Compound  Symmetry  System  Method  Magnetic moment [μB per atom]
Ni3In  Pm-3m  +3.6% shear strain between [110] and [001]  rVV10  0.2